calcium zinc silicide Ca₃Zn₇Si₅ (I4mm, #107) by DFT (r2SCAN) → volume 17.9 Å³/atom